crystal & symmetry & case & theory & longest Bi bond length in the first coordination shell [Å] & relative volume change [%] \\
\hline
Ge$_2$BiSb$_3$Te$_8$ & #8 & pressure: 3 GPa & PBE & 3.244 & -6.492 \\